{"formula": "InGaSb₂", "sg": "P1", "case": "neutral Ga antisite on the Sb site (GaSb) (next to 3 Ga and 1 In), 36-atom cell", "xc": "r2SCAN", "mean outward shift of the defect site's first shell of neighbours [Å]": -0.189, "largest shift of a host atom [Å]": 0.223}
{"formula": "PbSi₅C₆", "sg": "P3m1", "case": "neutral C vacancy (VC) (site 3 of 6), 36-atom cell", "xc": "PBE", "mean outward shift of the defect site's first shell of neighbours [Å]": -0.005, "largest shift of a host atom [Å]": 0.256}
{"formula": "TiAgZn₃P₄", "sg": "P-43m", "case": "neutral P antisite on the Ti site (PTi), 36-atom cell", "xc": "r2SCAN", "mean outward shift of the defect site's first shell of neighbours [Å]": -0.130, "largest shift of a host atom [Å]": 0.139}
{"formula": "WO3", "sg": "P4/nmm", "case": "neutral W vacancy, 32-atom cell", "xc": "PBE", "mean outward shift of the defect site's first shell of neighbours [Å]": -0.126, "largest shift of a host atom [Å]": 0.864}
{"formula": "Sr₂GaSbO₆", "sg": "P4/mbm", "case": "neutral Sr vacancy (VSr), 40-atom cell", "xc": "PBEsol", "mean outward shift of the defect site's first shell of neighbours [Å]": 0.120, "largest shift of a host atom [Å]": 0.151}
{"formula": "Ru3Ni", "sg": "P-6m2", "case": "neutral Ni vacancy, under +1% of biaxial strain in the (0001) plane, 36-atom cell", "xc": "PBE", "mean outward shift of the defect site's first shell of neighbours [Å]": -0.005, "largest shift of a host atom [Å]": 0.023}
{"formula": "YScInN₃", "sg": "P3m1", "case": "neutral In vacancy (VIn) (site 2 of 2), 36-atom cell", "xc": "PBEsol", "mean outward shift of the defect site's first shell of neighbours [Å]": 0.122, "largest shift of a host atom [Å]": 0.138}
{"formula": "Zr₃Sn", "sg": "Fm-3m", "case": "neutral Sn vacancy (VSn), 32-atom cell", "xc": "PBEsol", "mean outward shift of the defect site's first shell of neighbours [Å]": -0.194, "largest shift of a host atom [Å]": 0.194}
{"formula": "CaF₂", "sg": "Fm-3m", "case": "neutral F vacancy (VF), 24-atom cell", "xc": "PBEsol", "mean outward shift of the defect site's first shell of neighbours [Å]": 0.016, "largest shift of a host atom [Å]": 0.019}
{"formula": "HfZrS₄", "sg": "P-3m1", "case": "neutral Zr vacancy (VZr), 24-atom cell", "xc": "PBE+D3(BJ)", "mean outward shift of the defect site's first shell of neighbours [Å]": -0.044, "largest shift of a host atom [Å]": 0.070}
{"formula": "CeLaSb₂Te₂", "sg": "P4mm", "case": "neutral Te vacancy (VTe) (next to 4 Ce and 1 La), 24-atom cell", "xc": "PBEsol", "mean outward shift of the defect site's first shell of neighbours [Å]": 0.088, "largest shift of a host atom [Å]": 0.091}
{"formula": "half-Heusler AuMnSn", "case": "neutral Mn vacancy (VMn), 24-atom cell", "xc": "PBE", "mean outward shift of the defect site's first shell of neighbours [Å]": 0.031, "largest shift of a host atom [Å]": 0.034}
{"formula": "HfSi₃O₈", "sg": "C2", "case": "neutral O vacancy (VO) (site 2 of 4), 24-atom cell", "xc": "PBEsol", "mean outward shift of the defect site's first shell of neighbours [Å]": -0.347, "largest shift of a host atom [Å]": 0.590}
{"formula": "NbWMo₂Se₈", "sg": "P-6m2", "case": "neutral Se vacancy (VSe) (site 3 of 4), 36-atom cell", "xc": "r2SCAN+rVV10", "mean outward shift of the defect site's first shell of neighbours [Å]": 0.018, "largest shift of a host atom [Å]": 0.088}
{"formula": "TiSb₂", "sg": "I4/mcm", "case": "neutral Sb vacancy (VSb), 24-atom cell", "xc": "r2SCAN", "mean outward shift of the defect site's first shell of neighbours [Å]": 0.066, "largest shift of a host atom [Å]": 0.134}
{"formula": "CdHgTe₂", "sg": "P3m1", "case": "neutral Hg antisite on the Cd site (HgCd), 36-atom cell", "xc": "PBEsol", "mean outward shift of the defect site's first shell of neighbours [Å]": 0.005, "largest shift of a host atom [Å]": 0.010}
{"formula": "Ba2BiSbO4Cl2", "sg": "Amm2", "case": "neutral Bi-on-Ba antisite (site 2 of 2), 30-atom cell", "xc": "r2SCAN", "mean outward shift of the defect site's first shell of neighbours [Å]": -0.018, "largest shift of a host atom [Å]": 0.111}
{"formula": "Hf₂Ta₃NbC₆", "sg": "Pm", "case": "neutral Hf vacancy (VHf) (site 2 of 2), 24-atom cell", "xc": "r2SCAN", "mean outward shift of the defect site's first shell of neighbours [Å]": 0.067, "largest shift of a host atom [Å]": 0.102}
{"formula": "ScTaC₂", "sg": "R-3m", "case": "neutral Sc vacancy (VSc), 28-atom cell", "xc": "PBEsol", "mean outward shift of the defect site's first shell of neighbours [Å]": 0.053, "largest shift of a host atom [Å]": 0.058}
{"formula": "SnMoS₄", "sg": "P-6m2", "case": "neutral Mo vacancy (VMo), 24-atom cell", "xc": "rev-vdW-DF2", "mean outward shift of the defect site's first shell of neighbours [Å]": 0.109, "largest shift of a host atom [Å]": 0.127}
{"formula": "Zr₃Te₂S", "sg": "R32", "case": "neutral Te vacancy (VTe), 24-atom cell", "xc": "PBE", "mean outward shift of the defect site's first shell of neighbours [Å]": -0.073, "largest shift of a host atom [Å]": 0.102}
{"formula": "SiGe", "sg": "Cm", "case": "neutral Ge vacancy (next to 1 Ge and 3 Si), 36-atom cell", "xc": "PBE", "mean outward shift of the defect site's first shell of neighbours [Å]": -0.190, "largest shift of a host atom [Å]": 0.279}
{"formula": "KLiTe", "sg": "P4/nmm", "case": "neutral Li antisite on the Te site (LiTe), under +1.5% of biaxial strain in the (001) plane, 24-atom cell", "xc": "PBEsol", "mean outward shift of the defect site's first shell of neighbours [Å]": 0.091, "largest shift of a host atom [Å]": 0.154}
{"formula": "TiNiSi₄", "sg": "R-3m", "case": "neutral Ti antisite on the Si site (TiSi) (10-fold site), 24-atom cell", "xc": "PBE", "mean outward shift of the defect site's first shell of neighbours [Å]": 0.019, "largest shift of a host atom [Å]": 0.196}
{"formula": "GaAl4P4As", "sg": "Cm", "case": "neutral Al vacancy (site 4 of 4), 30-atom cell", "xc": "PBE", "mean outward shift of the defect site's first shell of neighbours [Å]": -0.077, "largest shift of a host atom [Å]": 0.193}
{"formula": "NbMo", "sg": "Cmmm", "case": "neutral Mo vacancy (VMo), under -1.5% of biaxial strain in the (100) plane, 32-atom cell", "xc": "PBEsol", "mean outward shift of the defect site's first shell of neighbours [Å]": -0.031, "largest shift of a host atom [Å]": 0.070}
{"formula": "TaTeF₂", "sg": "P4/mmm", "case": "neutral F vacancy (VF), 32-atom cell", "xc": "PBEsol", "mean outward shift of the defect site's first shell of neighbours [Å]": -0.766, "largest shift of a host atom [Å]": 0.766}
{"formula": "Ta₃Nb₂C₅", "sg": "C2/m", "case": "neutral Ta vacancy (VTa) (site 2 of 2), 30-atom cell", "xc": "r2SCAN", "mean outward shift of the defect site's first shell of neighbours [Å]": 0.053, "largest shift of a host atom [Å]": 0.152}
{"formula": "MoSSe", "sg": "P-6m2", "case": "neutral S vacancy (VS), 24-atom cell", "xc": "r2SCAN+D3(BJ)", "mean outward shift of the defect site's first shell of neighbours [Å]": -0.017, "largest shift of a host atom [Å]": 0.058}
{"formula": "AlIn3P4", "sg": "P-43m", "case": "neutral In-on-Al antisite, 32-atom cell", "xc": "r2SCAN", "mean outward shift of the defect site's first shell of neighbours [Å]": 0.150, "largest shift of a host atom [Å]": 0.150}
{"formula": "InGaS2", "sg": "P-6m2", "case": "neutral Ga vacancy, 32-atom cell", "xc": "PBE+D3(BJ)", "mean outward shift of the defect site's first shell of neighbours [Å]": 0.106, "largest shift of a host atom [Å]": 1.021}
{"formula": "Bi₇AsSe₄", "sg": "P3m1", "case": "neutral As antisite on the Bi site (AsBi) (site 2 of 7), 36-atom cell", "xc": "PBE", "mean outward shift of the defect site's first shell of neighbours [Å]": -0.057, "largest shift of a host atom [Å]": 0.101}